Compound; Symmetry; Theory; Formation energy [eV per atom]
La2MgPd4Ge3; P-4m2, tetragonal; r²SCAN; -0.86
Ni8SbP2; C2/m, monoclinic; r²SCAN; -0.33